First-principles data

monoclinic ZrO₂ [#14], Ti-for-Zr substitution (Ti_Zr), charge -2, spin 1, about C1 symmetry, nucleus: Zr with 7 O at 1.98 to 2.32 Å, 3.93 Å from the atom with the most spin
functional: DD-PBE0 on HSE06 geometries
remark: hardly checked against measurements for such a metal; the isotropic part is numerically unsure by about 3 MHz; the isotropic part lacks core polarization
isotropic hyperfine parameter a for zirconium-91: 1.62 MHz